At the r2SCAN meta-GGA level, rhombohedral KNbO3 [R3m] (+0.75% uniaxial strain along [1-100]) shows a n_avg (long-wavelength limit, mean over directions) of 2.205. Measurements on unstrained KNbO3 (Amm2) find a refractive index of 2.3.
At the DFT (PBEsol) level, CsLi2TeI [I4mm, no. 107] shows a n_avg (long-wavelength limit, mean over directions) of 2.036 and a Δn (ne − no) of -0.027.
At the DFT (PBEsol) level, KAlS2 [I-4m2, no. 119] shows a n_avg (long-wavelength limit, mean over directions) of 2.091 and a Δn (ne − no) of -0.105.
At the DFT (PBEsol) level, Cs2HgPo2 [C2/m, no. 12] (+1.5% axial strain along [001] at fixed cross-section) (remark: doubtful) shows a n_avg (long-wavelength limit, mean over directions) of 2.436.